First-principles data

BEEF-vdW on rev-vdW-DF2 geometries predicts that an ordered monolayer of the carboxylic acid C12H24O3 (R-COOH → RCOO* + H*, R = 11-hydroxyundecyl, H* on a surface anion) on clean anatase TiO₂(101) surface (2.58 molecules per nm², 1 per cell) (remark: this kind of calculation missed its lab check; such changes were mostly too negative) has a Φ_coated − Φ_uncoated (step in E_vac at zero band bending) of -1.19 eV.
r²SCAN+rVV10 on rev-vdW-DF2 geometries gives an ordered monolayer of the thiol C11H24OS (R-SH → RS* + ½ H2, R = 11-hydroxyundecyl) on pristine (111) facet of Rh (5.36 molecules per nm², 1 per cell) (remark: this kind of calculation missed its lab check; such changes were mostly too negative) an overlayer-induced change in work function ΔW of -2.23 eV.
r²SCAN+rVV10 on rev-vdW-DF2 geometries gives an ordered monolayer of the thiol C11H25NS (R-SH → RS* + H*, R = 11-aminoundecyl, H* on a surface anion) on clean monoclinic WO₃(001) (1.84 molecules per nm², 1 per cell) (remark: this kind of calculation missed its lab check; such changes were mostly too negative; protons moved, so the layer isn't quite the equation's product) a Φ_coated − Φ_uncoated (step in E_vac at zero band bending) of -1.63 eV.
rev-vdW-DF2 predicts that an ordered monolayer of the carboxylic acid C3H6O2 (R-COOH → RCOO* + H*, R = ethyl, H* on a surface anion) on adsorbate-free wurtzite-structure ZnO(10-10) (2.98 molecules per nm², 1 per cell) (remark: this kind of calculation missed its lab check; such changes were mostly too negative) has a Φ_coated − Φ_uncoated (step in E_vac at zero band bending) of -1.15 eV.